Simulation summary

Formula; Symmetry; Method; Result
Ti2Bi; I4/mmm; r2SCAN meta-GGA; D(E) averaged from about 0.2 eV below to about 0.2 eV above EF 1.049 states/eV per atom
K2Na2STe; P4mm; PET-OMat-S (machine-learned potential); lowest zone-center optical phonon frequency (negative if imaginary) 56.56 1/cm